Calculations on AcIrZn [P63/mmc] with r2SCAN meta-GGA yield an ε″ (interband, 0.5 eV) of 37, an ε″ (interband, 0.75 eV) of 30, an ε″ (interband, 1 eV) of 33, an ε″ (interband, 1.25 eV) of 26, an ε″ (interband, 1.5 eV) of 20 and an ε″ (interband, 2 eV) of 27.
Calculations on Ho$_{3}$NdNa$_{4}$Te$_{8}$ [R$\bar{3}$m] with HSE06 hybrid DFT (remark: 4f levels left out) yield a theoretical E$_{gap}$ of 1.75 eV.
Calculations on TiNb2AuN [P4/mmm] with r2SCAN meta-GGA yield an atomic volume of 14.9 Å3/atom.
With r2SCAN meta-GGA, we obtain for Nb$_{10}$Si$_{7}$ [P$\bar{3}$1m] a NN Nb–Si separation of 2.46 angstrom and a smallest niobium–niobium separation d$_{min}$ of 2.66 angstrom.
With r2SCAN+U+rVV10, we obtain for Mn$_{2}$Rb$_{3}$I$_{2}$Br$_{5}$ [I4/mmm] a Mn spin moment magnitude (with SOC) of 4.52 μB.
With r2SCAN+U, we obtain for Li$_{2}$MnS$_{2}$O$_{8}$ [P2$_{1}$/c] an average Bader charge of Li of 0.91 e, an average Bader charge of Mn of 1.64 e, an average Bader charge of S of 4.11 e and an average Bader charge of O of -1.46 e.
With r2SCAN meta-GGA, we obtain for MgGaSn [P-1] an ε″ (interband, 0.5 eV) of 89, an ε″ (interband, 0.75 eV) of 73, an ε″ (interband, 1 eV) of 63, an ε″ (interband, 1.25 eV) of 49, an ε″ (interband, 1.5 eV) of 41 and an ε″ (interband, 2 eV) of 24.
Calculations on PdSnGe [F-43m] with r2SCAN meta-GGA yield a NN Pd–Ge separation of 2.71 angstrom and a NN Pd–Sn separation of 2.71 angstrom.
Calculations on GaCuTa [I4/mmm] with r2SCAN meta-GGA yield a density of electronic states at ε$_{F}$ of 0.37 per eV per atom.
With r2SCAN meta-GGA, we obtain for Pd$_{3}$NiTiZr$_{2}$As$_{4}$ [Pm] a principal component of the electric field gradient at the titanium site of -2.37 ×10²¹ V/m², an EFG asymmetry parameter η at the Ti site of 0.47, an abs(C$_{Q}$) for Ti of 14.1 MHz, a Ti NQR frequency ν$_{NQR}$ (highest line) of 2.96 MHz, a principal component of the electric field gradient at the nickel site of -1.76 ×10²¹ V/m² and an EFG asymmetry parameter η at the Ni site of 0.50.
Calculations on Ca$_{2}$CoB$_{2}$O$_{6}$ [C2/m] with r2SCAN+U yield an energy above the convex hull of 20 meV atom⁻¹ and a D$_{calc}$ of 3.71 g/cm³.
With HSE06 hybrid DFT, we obtain for TiZr$_{2}$In$_{2}$S$_{6}$ [C2/m] a max. abs. magnetic moment per Ti atom (within atomic spheres) of 0.97 μB.